* β-Si₃N₄ (0001) surface with NH₂ and NH densities of 6.0 and 6.0 nm⁻², respectively, reaction N-H* + VCl4 → N-VCl3* + HCl (first ligand exchange), 1.50 nm² cell: r2SCAN+rVV10 (remark: this method missed its lab check on barriers; a lower path may exist; other bonds change too) reverse barrier from the adsorbed products 1.12 eV
* pristine MgO(100) surface, ligand transfer O* + MoF6 → O-MoF5* + F*, which hands F to a top Mg atom (originally bonded to 5 O), 1.41 nm² cell: r2SCAN+rVV10 (remark: not checked against measurements; a higher saddle may lie on the way; a lower path may exist; includes a rearrangement of the surface; its electronic state is in doubt; the path was followed in a higher electronic state) reverse barrier 0.30 eV
* Ge(110), with one H on each top Ge atom, etch step (*Ge)(*GeH)GeCl2 + HCl(g) → (*Ge)GeCl3 + *GeH2 (HCl breaking the Ge-Ge chain bond; once the site has reacted with 1 HCl), 1.36 nm² cell: HSE06-D3(BJ)//r2SCAN+rVV10 (remark: r2SCAN+rVV10 missed its lab check on barriers; a higher saddle may lie on the way; other bonds change too; the saddle covers only a later part of the step; the saddle covers only part of the step) reverse barrier 1.23 eV
* V_O defect in the interface region of a-Al₂O₃ on a-SiO₂, 0.9 Å into the amorphous SiO2 from interface 1, total charge 0, reaction: Si-Si + a free H atom → Si• + H-Si, or a bridge of H: r²SCAN (remark: one path at one site in one model; not checked against measurements) reverse barrier 0.39 eV